DFT results

Compound	Symmetry	Case	Theory	Remark	Result
hydroxylated (0001) surface of α-Al2O3 with a bridging OH density of 15.3 nm⁻²	-	reaction O-H* + SbCl3 → O-SbCl2* + HCl (first ligand exchange), 1.37 nm² cell	RPBE//r2SCAN+rVV10	r2SCAN+rVV10 missed its lab check on barriers; a higher saddle may lie on the way	Ea from the adsorbed state 1.15 eV; transition-state energy relative to the separated reactants 1.10 eV; backward barrier, largest climb from a minimum to a saddle 0.58 eV
bare monoclinic-phase HfO2 (001) substrate	-	Si atom (in C3H9Si; bonded to 3 C, and to O of the surface) of reacted SiHMe3 (split into C3H9Si (on Hf and O) and H (on Hf)), coverage 0.95 per nm²	HSE06 ΔSCF on r2SCAN+rVV10 geometries	its lab check passed, but had no case like this; the surface is metastable, as it has a lower form; other products may be lower	BE(Si 2p3/2) relative to E_vac of the surface prior to adsorption (single-line experimental calibration) 106.60 eV
α-GaN	-	pair made of Fe replacing Ga and Sn replacing Ga (Fe(Ga)–Sn(Ga)), charge +1, spin 5/2, about Cs symmetry, nucleus: Ga with 4 N at 1.92 to 1.97 Å, 3.23 Å from the atom with the most spin, mean of 2 alike	PBEsol on HSE06 geometries	-	integrated spin magnetization in the atom's Voronoi volume 0.014 electrons
Rh	Fm-3m, no. 225	(111) cleavage through a layer of interstitial H, 5.33 H per nm² or 1 per 3 primitive cells of the plane, neutral cell, cut between atomic planes 2.19 Å apart	RPBE on rescaled r2SCAN geometries	may be of another magnetic state	change in relaxed ideal work of fracture per H atom (energy at the new surface minus that in the bulk, negative if embrittling) -0.74 eV; relative change in relaxed W_sep vs. the pure crystal -16.9 %
alpha-quartz SiO2	P3221	Ge on Si's site next to interstitial Cu, charge 0, spin 1/2, about C1 symmetry, nucleus: O with 1 Si at 1.61 Å, 1 Cu at 1.93 Å and 1 Ge at 2.09 Å, 1.93 Å from the atom with the most spin	HSE	this charge is never the stable one	atomic p spin population ρp (PAW sphere) 0.155 electrons
interstitial H in amorphous In-Si-Zn oxide (In:Si:Zn = 3:1:2)	-	145-atom sample no. 1, Fermi level at the conduction band minimum, against ½H2	HISS	a learned potential made the glass; not checked against measurements; includes a lasting rearrangement of the glass	energy of formation at the most favourable site as a hydroxyl group with two neighbouring trapped electrons (charge -1) 0.09 eV
wurtzite AlN	-	pair made of Ca replacing Al and a H interstitial defect (Ca(Al)–H(i)), charge -1, spin 1/2, about Cs symmetry, nucleus: H with 3 Al at 2.00 to 2.10 Å, 4 N at 2.13 to 2.29 Å and 1 Ca at 2.27 Å, part of the defect and with the most spin	r2SCAN on HSE06 geometries	this charge is never the stable one	isotropic hyperfine constant a of the ¹H nucleus 1062 MHz; electron–nuclear dipolar coupling A_dip of ¹H (A∥ = A_iso + 2A_dip) 2.58 MHz; integrated spin magnetization in the atom's Voronoi volume 0.485 electrons
amorphous Ga-Zn oxide (Ga:Zn = 2:1)	-	Ga atom (bonded to 4 O; 3.24 Å from the defect) at interstitial H (charge +1; as a hydroxyl; nearest metals Zn at 2.3 Å, Ga at 2.4 Å, Zn at 2.5 Å, Ga at 2.7 Å and Ga at 3.2 Å)	LAK on r2SCAN geometries	such values missed their lab check; a learned potential made the glass; includes a lasting rearrangement of the glass	⁷¹Ga quadrupole coupling C_Q (eQV_zz/h) -15.8 MHz
AlCo	Pm-3m, no. 221	in uniaxial strain normal to (110), lateral lattice held	r²SCAN	run without spin, though a magnetic state lies lower at the highest stress	true tensile stress σ at ε = 1.2% 4.63 GPa; true tensile stress σ at ε = 3% 11.0 GPa; true tensile stress σ at ε = 6% 19.8 GPa; true tensile stress σ at ε = 9% 26.7 GPa; true tensile stress σ at ε = 12% 31.9 GPa
amorphous oxide of In and Zn in the atomic ratio 2:1	-	O atom (bonded to 2 In and 2 Zn; 2.94 Å from the defect) at an O vacancy (charge 0; the missing O was bonded to 3 In and 1 Zn; nearest metals In at 1.7 Å, In at 2.2 Å, Zn at 2.3 Å, In at 2.7 Å and Zn at 3.4 Å)	HSE06 on r2SCAN geometries	such values missed their lab check; a learned potential made the glass; it may ionize in a larger cell	C_Q(¹⁷O) 3.21 MHz
CHCCCHCHO* dissociation to CHCCCHCO* + H* at the (100) surface of iridium	-	-	harmonic transition-state theory on r2SCAN+rVV10//rev-vdW-DF2	the same calculation in rev-vdW-DF2 missed its lab check on barriers	200 °C forward rate constant, log10(k/s⁻¹) 7.1; 300 °C forward rate constant, log10(k/s⁻¹) 8.3; 400 °C forward rate constant, log10(k/s⁻¹) 9.1; common logarithm of the rate constant of the back reaction in s⁻¹ per site, at 300 °C and unit coverages 3.3
MgO	Fm-3m, no. 225	pair made of Ti replacing Mg and an O vacancy (Ti(Mg)–V(O)), charge 0, spin 1, about C4v symmetry, nucleus: Mg with 5 O at 2.09 to 2.12 Å, 2.9 Å from the atom with the most spin, mean of 4 alike	PBEsol on HSE06 geometries	the isotropic part lacks core polarization	²⁵Mg Fermi contact term a_iso -3.23 MHz; axial component b of the ²⁵Mg hyperfine tensor (A∥ = A_iso + 2b) -0.50 MHz
As2Se3	C2/m, no. 12	Au replacing As (Au(As)), on the 4i site with 3 Se neighbours at a mean 2.47 Å	r2SCAN+rVV10 with HSE06 band edges	a lower state may be missing; spin-orbit coupling matters here, and is left out; less sure for a partly filled d or f shell; this method missed its lab check	transition level (0/2-) above Ev 0.36 eV; transition level (0/2-) below Ec 0.70 eV
amorphous In-Ga oxide (In:Ga = 2:1)	-	O atom (bonded to 4 In; 3.02 Å from the defect) at an O vacancy (charge 0; the missing O was bonded to 3 In and 1 Ga; nearest metals In at 2.0 Å, In at 2.1 Å, In at 2.1 Å, Ga at 2.3 Å and Ga at 4.0 Å)	HSE06 on r2SCAN geometries	such values missed their lab check; a learned potential made the glass; it may ionize in a larger cell	C_Q(¹⁷O) -1.26 MHz
atom of iodine bound to the silicon-terminated (110) face of Mo3Si already covered with 17.7 molybdenum atoms per square nanometer	-	1.35 nm² cell	optB88-vdW//rev-vdW-DF2	the same calculation in rev-vdW-DF2 missed its lab check on clean surfaces	energy of adsorption (negative = exothermic) -4.34 eV; change in adsorption energy relative to the clean surface (positive = weaker binding) -1.80 eV
solid Pr(C13H23)3 (C13H23 has SMILES C=C(C=C([CH2-])C(C)(C)C)C(C)(C)C)	-	molecular crystal, space group P-1, 2 formula units per primitive cell	rev-vdW-DF2	-	mean r(Pr–C) 2.860 Å; nearest H–H distance between neighbouring molecules 2.21 Å; shortest C···H contact between neighbouring molecules 2.83 Å; nearest C–C distance between neighbouring molecules 3.62 Å